Calculated properties

[DFT (r2SCAN)] Ca2LuGeN in P4/mmm, tetragonal: density of electronic states g(E) within roughly 0.4 eV on either side of the Fermi level = 0.058 states/eV per atom